We ran r²SCAN+rVV10 on Rb5InBr6 (space group C2/m) and found that its nearest neighbours (In–Br) is 3.34 Å and its nearest neighbours (Rb–Br) is 3.39 Å. We ran r²SCAN+rVV10 on PdCr(NH3)4O4 (space group I4_1/amd) and found that its nearest neighbours (N–H) is 1.03 Å, its nearest neighbours (Cr–O) is 1.64 Å and its nearest neighbours (Pd–N) is 2.04 Å. When Nb4NiSi (space group P4/mcc) is calculated with r2SCAN meta-GGA, the nearest neighbours (Ni–Ni) is 2.47 Å, the nearest neighbours (Si–Si) is 2.47 Å and the nearest neighbours (Nb–Ni) is 2.61 Å. We ran r2SCAN meta-GGA on Ti2Nb4C3As3 (space group C2/c) and found that its nearest neighbours (Ti–C) is 2.18 Å, its nearest neighbours (Nb–C) is 2.21 Å and its nearest neighbours (Ti–As) is 2.60 Å. When MoNi4Pt3 (space group I4/mmm) is calculated with r2SCAN meta-GGA, the nearest neighbours (Mo–Ni) is 2.57 Å and the nearest neighbours (Ni–Pt) is 2.57 Å. When PdInSn2 (space group P2_1/m) is calculated with r2SCAN meta-GGA, the nearest neighbours (Pd–Sn) is 2.79 Å and the nearest neighbours (Pd–In) is 2.91 Å. We ran r2SCAN meta-GGA on Ba2CuAu6Bi (space group C2/m) and found that its nearest neighbours (Cu–Au) is 2.56 Å, its nearest neighbours (Au–Bi) is 2.95 Å and its nearest neighbours (Ba–Au) is 3.34 Å. We ran r2SCAN meta-GGA on LiAc2InS5 (space group Cmc21) and found that its nearest neighbours (Li–S) is 2.33 Å, its nearest neighbours (In–S) is 2.48 Å and its nearest neighbours (Ac–S) is 3.02 Å. We ran r²SCAN+rVV10 on diselenium dibromide (space group Aea2) and found that its nearest neighbours (Se–Se) is 2.26 Å and its nearest neighbours (Se–Br) is 2.41 Å. When GaAlCrF6 (space group C2) is calculated with r²SCAN+U, the nearest neighbours (Al–F) is 1.79 Å, the nearest neighbours (Cr–F) is 2.00 Å and the nearest neighbours (Ga–F) is 2.34 Å. When Hf4SnC2Te (space group P-6m2) is calculated with r2SCAN meta-GGA, the nearest neighbours (Hf–C) is 2.30 Å, the nearest neighbours (Hf–Te) is 2.92 Å and the nearest neighbours (Hf–Sn) is 3.07 Å. We ran r²SCAN+U on manganese(III) metaphosphate (space group P-1) and found that its nearest neighbours (P–O) is 1.46 Å and its nearest neighbours (Mn–O) is 1.89 Å. When Ba2Rh5Sn4 (space group Fmmm) is calculated with r2SCAN meta-GGA, the nearest neighbours (Rh–Sn) is 2.60 Å and the nearest neighbours (Ba–Sn) is 3.53 Å. We ran r2SCAN meta-GGA on CaIrGeSi2 (space group I4mm) and found that its nearest neighbours (Ir–Si) is 2.36 Å, its nearest neighbours (Ir–Ge) is 2.43 Å and its nearest neighbours (Ca–Ge) is 3.11 Å. When CoP3O9 (space group P2_12_12_1) is calculated with r²SCAN+U, the nearest neighbours (P–O) is 1.48 Å and the nearest neighbours (Co–O) is 1.92 Å. When KCu2MnCl6 (space group C2/c) is calculated with r²SCAN+U+rVV10, the nearest neighbours (Cu–Cl) is 2.24 Å, the nearest neighbours (Mn–Cl) is 2.33 Å and the nearest neighbours (K–Cl) is 3.00 Å. When K4Au3I (space group R-3m) is calculated with r2SCAN meta-GGA, the nearest neighbours (K–Au) is 3.31 Å and the nearest neighbours (K–I) is 3.53 Å. We ran r²SCAN+rVV10 on NaBeCl3 (space group P-1) and found that its nearest neighbours (Be–Cl) is 1.97 Å and its nearest neighbours (Na–Cl) is 2.72 Å. We ran r2SCAN meta-GGA on Fe4Co3 (space group Cm) and found that its nearest neighbours (Fe–Co) is 2.44 Å. When Sr2CuZrS5 (space group Cmc21) is calculated with r2SCAN meta-GGA, the nearest neighbours (Cu–S) is 2.22 Å, the nearest neighbours (Zr–S) is 2.52 Å and the nearest neighbours (Sr–S) is 2.94 Å. We ran r2SCAN meta-GGA on GdCrOSe2 (space group C2/m) and found that its nearest neighbours (Cr–O) is 2.00 Å, its nearest neighbours (Gd–O) is 2.30 Å and its nearest neighbours (Cr–Se) is 2.52 Å. When VCr2Si (space group Ama2) is calculated with r2SCAN meta-GGA, the nearest neighbours (V–Cr) is 2.27 Å, the nearest neighbours (Cr–Cr) is 2.28 Å and the nearest neighbours (Cr–Si) is 2.53 Å. When C6H5Cl2NaO4S (space group P2_1/c) is calculated with r²SCAN+rVV10, the nearest neighbours (H–O) is 0.97 Å, the nearest neighbours (H–C) is 1.08 Å, the nearest neighbours (C–C) is 1.39 Å, the nearest neighbours (O–S) is 1.45 Å, the nearest neighbours (C–Cl) is 1.72 Å and the nearest neighbours (Na–O) is 2.25 Å. When In3UPu2Te6 (space group C2/m) is calculated with r²SCAN+rVV10, the nearest neighbours (Pu–Te) is 3.15 Å, the nearest neighbours (U–Te) is 3.15 Å and the nearest neighbours (In–Te) is 3.39 Å. We ran r²SCAN+rVV10 on Tl2POF5 (space group I4mm) and found that its nearest neighbours (P–O) is 1.54 Å, its nearest neighbours (P–F) is 1.67 Å and its nearest neighbours (Tl–O) is 2.87 Å. We ran r2SCAN meta-GGA on CaPtAs2 (space group P2/m) and found that its nearest neighbours (Pt–As) is 2.49 Å and its nearest neighbours (Ca–As) is 2.94 Å. When CaCo2Ga3 (space group Cmcm) is calculated with r2SCAN meta-GGA, the nearest neighbours (Co–Ga) is 2.40 Å and the nearest neighbours (Ca–Ga) is 3.15 Å. We ran r2SCAN meta-GGA on Sc6C3S (space group P2_1/m) and found that its nearest neighbours (Sc–C) is 2.22 Å and its nearest neighbours (Sc–S) is 2.67 Å. We ran r2SCAN meta-GGA on VMoNiIr (space group Pmmm) and found that its nearest neighbours (Ni–Ir) is 2.63 Å and its nearest neighbours (V–Mo) is 2.63 Å. When C2H8Cl2MnN4O2 (space group Iba2) is calculated with r²SCAN+rVV10, the nearest neighbours (N–H) is 1.01 Å, the nearest neighbours (C–O) is 1.26 Å, the nearest neighbours (Mn–O) is 2.09 Å and the nearest neighbours (H–Cl) is 2.36 Å. When Mo4Fe2C (space group Fd-3m) is calculated with r2SCAN meta-GGA, the nearest neighbours (Mo–C) is 2.14 Å and the nearest neighbours (Mo–Fe) is 2.46 Å. We ran r²SCAN+U on TlNiPuCl6 (space group P-31c) and found that its nearest neighbours (Ni–Cl) is 2.44 Å, its nearest neighbours (Pu–Cl) is 2.74 Å and its nearest neighbours (Tl–Cl) is 3.21 Å.